Computed values

We ran DFT-r2SCAN on Ti2WSi2Ge4 (space group C2) and found that its DOS near EF (about ±0.4 eV) is 0.305 states/eV per atom and its energy of mixing ΔE_mix (reference states: Ti2WGe6 and Ti2WSi6, both in space group C222) is 24.61 meV atom⁻¹. We ran rVV10 on a neutral Hf interstitial in HfTiSe4 (space group P-3m1) (24-atom cell) and found that its DOS near EF (about ±0.4 eV) is 0.420 states/eV per atom. When Nb_Mo (site 1 of 2) in delta-molybdenum mononitride (space group P6_3mc) (site fraction 1/16) is calculated with DFT-PBEsol, the DOS near EF (about ±0.4 eV) is 0.414 states/eV per atom. We ran RPBE on Cd_Al (next to 1 Ag and 4 Al) in La2AuAgAl6 (space group Cmm2) (site fraction 1/18) and found that its DOS near EF (about ±0.4 eV) is 0.320 states/eV per atom. When Ga_Al in RhAl3 (space group Pm-3m) (site fraction 1/24) is calculated with DFT-PBEsol, the DOS near EF (about ±0.4 eV) is 0.315 states/eV per atom. We ran DFT-PBEsol on ordered Ge0.5SiSn0.5C (space group P3m1) and found that its DOS near EF (about ±0.4 eV) is 0.115 states/eV per atom. When neutral N_C in HfZr3CN3 (space group Amm2) (32 atoms per supercell) is calculated with DFT-PBE, the DOS near EF (about ±0.4 eV) is 0.279 states/eV per atom. We ran DFT-PBE on ordered PdSe1.75S0.25 (space group R3) and found that its DOS near EF (about ±0.4 eV) is 0.566 states/eV per atom. When neutral V_Mg in MgCuO2 (space group I4_1/amd) (32 atoms per supercell) is calculated with DFT-PBE, the DOS near EF (about ±0.4 eV) is 0.428 states/eV per atom. We ran DFT-r2SCAN on neutral Si_Pt in orthorhombic platinum silicide (32 atoms per supercell) and found that its DOS near EF (about ±0.4 eV) is 0.267 states/eV per atom. We ran DFT-PBEsol on Al_Sn (site 2 of 3) in YNb6Sn6 (space group P6/mmm) (x_Al = 16.7%) and found that its DOS near EF (about ±0.4 eV) is 0.505 states/eV per atom. When Na3TlTe3 (space group Pm-3m) is calculated with DFT-PBEsol (remark: doubtful), the DOS near EF (about ±0.4 eV) is 0.474 states/eV per atom.